DFT results

SrTeSe3 (Pnma, no. 62) was studied in r²SCAN+rVV10, where its mean Bader basin volume (Sr) equals 21.0 Å³, its mean Bader basin volume (Te) equals 24.4 Å³ and its mean Bader basin volume (Se) equals 34.0 Å³.
YAuSb2 (P4/nmm) was studied in r2SCAN meta-GGA, where its states at the Fermi level equals 0.31 per eV per atom.